At the r²SCAN level, CaZnPb (space group P63mc) shows an absorptive part of the interband relative permittivity at 3 eV of 15 and an absorptive part of the interband relative permittivity at 5 eV of 5.1.